compound, symmetry, method, magnitude of e²qQ/h at the In site [MHz], highest NQR transition frequency for In [MHz]
La₂Ag₃InGa₄, P4̄m2, r2SCAN, 131, 21.8